First-principles data

Crystal & Symmetry & Theory & Magnetic moment per atom [μ_B/atom] \\
\hline
LiAc$_2$MoO$_6$ (lithium actinium molybdenum oxide) & P2$_1$/c & r2SCAN+U & 0.10 \\
Cs$_2$ZnFe$_3$F$_{12}$ (cesium zinc iron fluoride) & C2/m & r2SCAN+U & 0.22 \\
FeSb$_3$(PO$_4$)$_4$ & Pm & r2SCAN+U & 0.00 \\
PuRhIrGe$_2$ (plutonium rhodium iridium germanide) & I-4m2 & r²SCAN & 1.11 \\
Li2HgPuCl8 & P2/m & r2SCAN+rVV10 & 0.33 \\
Ce4Pd10In21 & C2/m & r²SCAN & 0.06 \\
KMnPO4·H2O & Pmn21 & r2SCAN+U & 0.00 \\
C$_{24}$H$_{22}$CuN$_4$O$_{10}$S$_2$ & P-1 & r2SCAN+rVV10 & 0.02 \\
Cs$_3$PuO$_4$(OH)$_2$·3H$_2$O & C2/c & r²SCAN & 0.05 \\
C$_9$H$_{12}$CuN$_4$O$_4$ & P-1 & r2SCAN+rVV10 & 0.00 \\
MnNbO$_4$ (manganese niobium oxide) & P2/c & r2SCAN+U & 0.00 \\
Ca$_3$EuCl$_4$F$_4$ & P4mm & r²SCAN & 0.58 \\